We ran r2SCAN on Si substituting for Ti at the (131) twin boundary in C54 TiSi2 (most stable site, one antisite atom per 0.73 nm², with a the shortest axis and c the longest) and found that its shortest Si-Si distance from the antisite atom is 2.46 Å, its shortest Si-Ti distance from the antisite atom is 2.75 Å, its Bader charge of the Si antisite atom is -0.19 e and its Voronoi volume of the Si antisite atom is 13.5 Å³.